DFT results

With GGA-PBEsol, we obtain for BeO in F-43m (at 4 GPa) a mean phonon thermal conductivity κ_ph at a temperature of 300 K of 450.8 W/(m·K) and an average lattice thermal conductivity of the isotopically pure crystal at 300 K of 461.7 W/(m·K). In the lab, BeO (P63mc) at ambient pressure shows a thermal conductivity of 272 W/(m K) (ceramic, 300 K, 2% porosity).